Calculated properties

Q: What does r2SCAN meta-GGA give for an O atom (bonded to 2 In and 1 Zn; 3.76 Å from the defect) at an O vacancy (charge +2; the missing O was bonded to 1 In, 1 Ga and 1 Zn; nearest metals Zn at 2.3 Å, In at 2.6 Å, Ga at 2.7 Å, Zn at 3.2 Å and In at 3.4 Å) in amorphous InGaZnO4 (remark: such values missed their lab check; a learned potential made the glass)?
A: The ¹⁷O quadrupole coupling constant (C_Q) is 5.45 MHz and the electric-field-gradient (EFG) asymmetry η is 0.31.